DFT results

h-BN in P63/mmc, Al on B's site, with the pure elements as reservoirs
functional: r2SCAN+rVV10 with HSE06 band edges
remark: not converged with the cell's size; not checked against measurements
ΔH<sub>f</sub> (E<sub>F</sub> = E<sub>VBM</sub> + E<sub>g</sub>/2): 2.39 eV
preferred defect charge q with the electron chemical potential at mid-gap: 0.00 e

hexagonal lanthanum oxide, S-for-O substitution, Wyckoff 1a site with 6 La + 6 O neighbours, mean distance 2.94 Å, chemical potentials set to the elemental phases
functional: rev-vdW-DF2 with HSE06 band edges
remark: not checked against measurements
ΔH<sub>f</sub> (E<sub>F</sub> = E<sub>VBM</sub> + E<sub>g</sub>/2): 2.26 eV
preferred defect charge q with the electron chemical potential at mid-gap: 0.00 e

alpha-Si3N4 in P31c, Ir on Si's site, on the 6c site with 4 N neighbours at a mean 1.74 Å, with the pure elements as reservoirs
functional: HSE06
remark: a hybrid suits this metal reservoir poorly; not checked against measurements
ΔH<sub>f</sub> (E<sub>F</sub> = E<sub>VBM</sub> + E<sub>g</sub>/2): 7.14 eV
preferred defect charge q with the electron chemical potential at mid-gap: 0.00 e
defect formation energy of the +1 charge state for E<sub>F</sub> at the valence band edge: 4.99 eV
defect formation energy of the 0 charge state for E<sub>F</sub> at the valence band edge: 7.14 eV
defect formation energy of the -1 charge state for E<sub>F</sub> at the valence band edge: 10.34 eV
defect formation energy of the -2 charge state for E<sub>F</sub> at the valence band edge: 14.63 eV

α-GeSe in Pnma, interstitial Cu, with the pure elements as reservoirs
functional: r2SCAN+rVV10 with HSE06 band edges
remark: a lower state may be missing; not checked against measurements
ΔH<sub>f</sub> (E<sub>F</sub> = E<sub>VBM</sub> + E<sub>g</sub>/2): 0.84 eV
preferred defect charge q with the electron chemical potential at mid-gap: 1 e